1. clean α-Al2O3(0001), surface Al atom (bonded to 3 O; level with the surface's top heavy atom; one of 7 alike): HSE06 ΔSCF on r²SCAN+rVV10 geometries (remark: its calibration, in a metal, may not carry over) core-level Al 2p3/2 binding energy (from the vacuum level, calibrated to one measured line) 79.00 eV